Mn6Sn2CN [C2/m, no. 12]; BEEF-vdW (remark: doubtful: it includes the strain energy of another functional's geometry); enthalpy of mixing ΔH_mix from the Cmcm end members Mn3SnN and Mn3SnC: 0.850 meV per atom